MgZn2In [P4/mmm] was studied in r2SCAN, where its Fermi-level DOS projected onto Zn 3d orbitals (per eV per Zn atom) equals 0.008, its Fermi-level DOS projected onto In 5s orbitals (per eV per In atom) equals 0.065 and its Fermi-level DOS projected onto In 5p orbitals (per eV per In atom) equals 0.45.
Within r2SCAN, alpha-ZrPt is found to have a Fermi-level DOS projected onto Zr 4d orbitals (per eV per Zr atom) of 0.47 and a Fermi-level DOS projected onto Pt 5d orbitals (per eV per Pt atom) of 0.094.
PdPt$_{14}$Ga [Amm2] was studied in r2SCAN, where its Fermi-level DOS projected onto Pd 4d orbitals (per eV per Pd atom) equals 1.36, its Fermi-level DOS projected onto Pt 5d orbitals (per eV per Pt atom) equals 1.55, its Fermi-level DOS projected onto Ga 4s orbitals (per eV per Ga atom) equals 0.11 and its Fermi-level DOS projected onto Ga 4p orbitals (per eV per Ga atom) equals 0.15.
Sc$_{2}$Cu$_{2}$In [P4$_{2}$/mnm] was studied in r2SCAN, where its Fermi-level DOS projected onto Sc 3d orbitals (per eV per Sc atom) equals 1.15, its Fermi-level DOS projected onto Cu 3d orbitals (per eV per Cu atom) equals 0.092, its Fermi-level DOS projected onto In 5s orbitals (per eV per In atom) equals 0.023 and its Fermi-level DOS projected onto In 5p orbitals (per eV per In atom) equals 0.44.
Within r2SCAN, BaIn$_{2}$Al$_{2}$ [P4/nmm] is found to have a Fermi-level DOS projected onto Ba 5d orbitals (per eV per Ba atom) of 0.18, a Fermi-level DOS projected onto In 5s orbitals (per eV per In atom) of 0.036, a Fermi-level DOS projected onto In 5p orbitals (per eV per In atom) of 0.18 and a Fermi-level DOS projected onto Al 3p orbitals (per eV per Al atom) of 0.17.
Within r2SCAN, LaAg2Ga [Amm2] is found to have a Fermi-level DOS projected onto La 5d orbitals (per eV per La atom) of 0.92, a Fermi-level DOS projected onto La 4f orbitals (per eV per La atom) of 0.098, a Fermi-level DOS projected onto Ag 4d orbitals (per eV per Ag atom) of 0.053, a Fermi-level DOS projected onto Ga 4s orbitals (per eV per Ga atom) of 0.041 and a Fermi-level DOS projected onto Ga 4p orbitals (per eV per Ga atom) of 0.47.
SmRh2Si2 [I4/mmm] was studied in r2SCAN, where its Fermi-level DOS projected onto Sm 5d orbitals (per eV per Sm atom) equals 0.73, its Fermi-level DOS projected onto Rh 4d orbitals (per eV per Rh atom) equals 0.41 and its Fermi-level DOS projected onto Si 3p orbitals (per eV per Si atom) equals 0.26.
Within r2SCAN, PaMn$_{2}$Si$_{2}$C [P4/mmm] is found to have a Fermi-level DOS projected onto Pa 6d orbitals (per eV per Pa atom) of 0.27, a Fermi-level DOS projected onto Pa 5f orbitals (per eV per Pa atom) of 1.28, a Fermi-level DOS projected onto Mn 3d orbitals (per eV per Mn atom) of 0.68, a Fermi-level DOS projected onto Si 3p orbitals (per eV per Si atom) of 0.16 and a Fermi-level DOS projected onto C 2p orbitals (per eV per C atom) of 0.10.
Zr4InC2As [P-6m2] was studied in r2SCAN, where its Fermi-level DOS projected onto Zr 4d orbitals (per eV per Zr atom) equals 0.61, its Fermi-level DOS projected onto In 5s orbitals (per eV per In atom) equals 0.030, its Fermi-level DOS projected onto In 5p orbitals (per eV per In atom) equals 0.18, its Fermi-level DOS projected onto C 2p orbitals (per eV per C atom) equals 0.072, its Fermi-level DOS projected onto As 4s orbitals (per eV per As atom) equals 0.009 and its Fermi-level DOS projected onto As 4p orbitals (per eV per As atom) equals 0.35.
Mg$_{3}$Pt$_{2}$AuGa$_{3}$ [P$\bar{6}$2m] was studied in r2SCAN, where its Fermi-level DOS projected onto Pt 5d orbitals (per eV per Pt atom) equals 0.21, its Fermi-level DOS projected onto Au 5d orbitals (per eV per Au atom) equals 0.077, its Fermi-level DOS projected onto Ga 4s orbitals (per eV per Ga atom) equals 0.082 and its Fermi-level DOS projected onto Ga 4p orbitals (per eV per Ga atom) equals 0.47.
Within r2SCAN, ScTaCoRu [F-43m] is found to have a Fermi-level DOS projected onto Sc 3d orbitals (per eV per Sc atom) of 0.23, a Fermi-level DOS projected onto Ta 5d orbitals (per eV per Ta atom) of 0.51, a Fermi-level DOS projected onto Co 3d orbitals (per eV per Co atom) of 0.19 and a Fermi-level DOS projected onto Ru 4d orbitals (per eV per Ru atom) of 0.13.
Within r2SCAN, Ba$_{2}$Au$_{5}$Ge$_{2}$ [P4/mmm] is found to have a Fermi-level DOS projected onto Ba 5d orbitals (per eV per Ba atom) of 0.49, a Fermi-level DOS projected onto Au 5d orbitals (per eV per Au atom) of 0.045, a Fermi-level DOS projected onto Ge 4s orbitals (per eV per Ge atom) of 0.073 and a Fermi-level DOS projected onto Ge 4p orbitals (per eV per Ge atom) of 0.29.
Within r2SCAN+rVV10, HfZr$_{3}$Bi$_{4}$ [Pmmn] is found to have a Fermi-level DOS projected onto Hf 5d orbitals (per eV per Hf atom) of 0.74, a Fermi-level DOS projected onto Zr 4d orbitals (per eV per Zr atom) of 0.79, a Fermi-level DOS projected onto Bi 6s orbitals (per eV per Bi atom) of 0.023 and a Fermi-level DOS projected onto Bi 6p orbitals (per eV per Bi atom) of 0.25.
Within r2SCAN, ZnSc$_{4}$Se$_{3}$ [Cmmm] is found to have a Fermi-level DOS projected onto Zn 3d orbitals (per eV per Zn atom) of 0.011, a Fermi-level DOS projected onto Sc 3d orbitals (per eV per Sc atom) of 0.52 and a Fermi-level DOS projected onto Se 4p orbitals (per eV per Se atom) of 0.052.
Within r2SCAN, CeMg$_{12}$ [I4/mmm] is found to have a Fermi-level DOS projected onto Ce 5d orbitals (per eV per Ce atom) of 1.11 and a Fermi-level DOS projected onto Ce 4f orbitals (per eV per Ce atom) of 0.52.
Within r2SCAN, Cu2MnTe4 [Imma] is found to have a Fermi-level DOS projected onto Cu 3d orbitals (per eV per Cu atom) of 0.32, a Fermi-level DOS projected onto Mn 3d orbitals (per eV per Mn atom) of 0.40, a Fermi-level DOS projected onto Te 5s orbitals (per eV per Te atom) of 0.019 and a Fermi-level DOS projected onto Te 5p orbitals (per eV per Te atom) of 0.76.
Y4BiTeSe2 [P2/m] was studied in r2SCAN+rVV10, where its Fermi-level DOS projected onto Y 4d orbitals (per eV per Y atom) equals 0.64, its Fermi-level DOS projected onto Bi 6s orbitals (per eV per Bi atom) equals 0.005, its Fermi-level DOS projected onto Bi 6p orbitals (per eV per Bi atom) equals 0.13, its Fermi-level DOS projected onto Te 5s orbitals (per eV per Te atom) equals 0.006, its Fermi-level DOS projected onto Te 5p orbitals (per eV per Te atom) equals 0.069 and its Fermi-level DOS projected onto Se 4p orbitals (per eV per Se atom) equals 0.047.
Within r2SCAN, NbVCoPt [Pmmm] is found to have a Fermi-level DOS projected onto Nb 4d orbitals (per eV per Nb atom) of 0.69, a Fermi-level DOS projected onto V 3d orbitals (per eV per V atom) of 0.90, a Fermi-level DOS projected onto Co 3d orbitals (per eV per Co atom) of 0.43 and a Fermi-level DOS projected onto Pt 5d orbitals (per eV per Pt atom) of 0.20.
Within r2SCAN, Sc6PdIn2 [P-62m] is found to have a Fermi-level DOS projected onto Sc 3d orbitals (per eV per Sc atom) of 0.79, a Fermi-level DOS projected onto Pd 4d orbitals (per eV per Pd atom) of 0.084, a Fermi-level DOS projected onto In 5s orbitals (per eV per In atom) of 0.017 and a Fermi-level DOS projected onto In 5p orbitals (per eV per In atom) of 0.26.
Y2PtAu3Ga4 [P-4m2] was studied in r2SCAN, where its Fermi-level DOS projected onto Y 4d orbitals (per eV per Y atom) equals 0.84, its Fermi-level DOS projected onto Pt 5d orbitals (per eV per Pt atom) equals 0.43, its Fermi-level DOS projected onto Au 5d orbitals (per eV per Au atom) equals 0.12, its Fermi-level DOS projected onto Ga 4s orbitals (per eV per Ga atom) equals 0.046 and its Fermi-level DOS projected onto Ga 4p orbitals (per eV per Ga atom) equals 0.39.
Ta$_{5}$VMn$_{4}$ [P4/mmm] was studied in r2SCAN, where its Fermi-level DOS projected onto Ta 5d orbitals (per eV per Ta atom) equals 0.22, its Fermi-level DOS projected onto V 3d orbitals (per eV per V atom) equals 1.06 and its Fermi-level DOS projected onto Mn 3d orbitals (per eV per Mn atom) equals 0.30.
FeIr$_{2}$ [Cmcm] was studied in r2SCAN, where its Fermi-level DOS projected onto Fe 3d orbitals (per eV per Fe atom) equals 0.64 and its Fermi-level DOS projected onto Ir 5d orbitals (per eV per Ir atom) equals 0.79.
NbNi3Al2 [P4/mmm] was studied in r2SCAN, where its Fermi-level DOS projected onto Nb 4d orbitals (per eV per Nb atom) equals 1.08, its Fermi-level DOS projected onto Ni 3d orbitals (per eV per Ni atom) equals 0.60 and its Fermi-level DOS projected onto Al 3p orbitals (per eV per Al atom) equals 0.24.
La4Pb3 [I-43d] was studied in r2SCAN, where its Fermi-level DOS projected onto La 5d orbitals (per eV per La atom) equals 0.072, its Fermi-level DOS projected onto La 4f orbitals (per eV per La atom) equals 0.005, its Fermi-level DOS projected onto Pb 6s orbitals (per eV per Pb atom) equals 0.001 and its Fermi-level DOS projected onto Pb 6p orbitals (per eV per Pb atom) equals 0.009.